| Formula | System | Functional | Distance from the Ir atom to its nearest neighbour, N (charge -1) [Å] | Displacement of the Ir atom from the lattice site (charge -1) [Å] | Distance from the Ir atom to its nearest neighbour, N (charge -2) [Å] | Displacement of the Ir atom from the lattice site (charge -2) [Å] |
|---|---|---|---|---|---|---|
| orthorhombic tantalum(V) nitride | iridium at the tantalum position, occupying 8f with 6 N neighbours at an average 2.09 Å | HSE06 | 2.02 | 0.07 | 2.07 | 0.09 |